- NbMg2N3 (C2/c, No. 15): DFT-HSE06 calculated Eg 1.95 eV
- In2Cu17 (R-3m, No. 166): the RPA on the volume (on r²SCAN's orbitals) volume in the random-phase approximation 13.25 Å^3/atom
- V6CuO15 (P1, No. 1): r²SCAN+U elastic shear modulus 45 GPa, Young's modulus E 115 GPa
- PbNaRbO3 (Cmcm, No. 63): r²SCAN+rVV10 calculated Eg 1.67 eV
- (221)-oriented Ni4NbAs2 surface (P42/mnm, No. 136), no spin: DFT-r2SCAN surface energy 1.57 J/m²
- SiAs4Te7 (P-3m1, No. 164): r²SCAN+rVV10 bulk modulus K 38 GPa
- Fe4CaRaO7 (Cc, No. 9): r²SCAN+U net magnetization 0.00 Bohr magnetons per atom
- Cu2ZrSn (P63/mmc), (21-30) surface: DFT-r2SCAN E_vac − EF 4.64 eV